DFT results

Hf3Fe2Si3 in Cmcm
functional: r2SCAN
calculated density: 9.86 g/cm^3
energy relative to the most stable decomposition products: 26 meV per atom
cohesive energy: 6.00 eV atom⁻¹
total DOS at the Fermi energy: 0.42 per eV per atom

triclinic Al13Mn2 in P-1
functional: r2SCAN
calculated density: 3.27 g/cm^3
energy relative to the most stable decomposition products: 62 meV per atom
cohesive energy: 3.61 eV atom⁻¹
total DOS at the Fermi energy: 0.37 per eV per atom

Ca4Mn3O10 in Pbca
functional: r²SCAN+U
calculated density: 4.37 g/cm^3
energy relative to the most stable decomposition products: 7 meV per atom

cubic GaIrNb6 in Pm-3
functional: r2SCAN
calculated density: 9.95 g/cm^3
energy relative to the most stable decomposition products: 6 meV per atom
cohesive energy: 6.45 eV atom⁻¹
total DOS at the Fermi energy: 0.84 per eV per atom